First-principles data

We ran PBE+D3(BJ) on WSe3 [P6/mmm] and found that its E_form is 0.27 eV/atom.